Computed values

a (001)-oriented GeO$_2$ surface [C2/m] (15.1 Å film) was studied in HSE, where its ionization potential (IP) equals 9.6 eV.
a (11-20)-oriented Cd$_4$ZnS$_5$ surface [R3m] (8.1 Å film) was studied in HSE, where its ionization potential (IP) equals 6.6 eV.
Within PBEsol+D3(BJ), a two-dimensional (2D) nanosheet of PH$_4$Br [P4/nmm] (3 layers) is found to have an ionization potential (IP) of 6.6 eV.
Within optPBE-vdW, the (100) surface of Cu2InAlTe4 [I-42m] (6.1 Å film) is found to have an ionization potential (IP) of 4.8 eV.
a (10-10)-oriented HgZnO$_2$ surface [R-3m] (5.5 Å film) was studied in HSE03, where its ionization potential (IP) equals 5.7 eV.
The (001) surface of ZnMoO4 [P2/c] (4.9 Å film) was studied in TASK, where its ionization potential (IP) equals 8.1 eV.
a (100)-oriented Cd$_2$HgS$_2$Se surface [Cmc2$_1$] (12.6 Å film) was studied in HISS, where its ionization potential (IP) equals 6.6 eV.
Within r²SCAN, the (101) surface of SrGaAlSe4 [P4/nbm] (9.6 Å film) is found to have an ionization potential (IP) of 6.0 eV.